DFT results

Within r²SCAN+U, Cr1 O6 Sc1 V2 (space group P1) is found to have a me* (DOS) of 17 m₀, a conduction-band effective DOS at room temperature of 1.7e+21 per cm³, an energy distance to the next-lowest conduction band with the same spin orientation of 0.01 eV, an effective hole mass of 32 m₀, a mdh* of 24 m₀ and a 300 K effective density of valence-band states NV of 2.9e+21 per cm³.

Within DFT-r2SCAN, B4 Ca1 Ru1 (space group Cmmm) is found to have a Bader partial charge averaged over Ca sites of 1.38 e, a Bader partial charge averaged over Ru sites of 0.16 e and a Bader partial charge averaged over B sites of -0.39 e.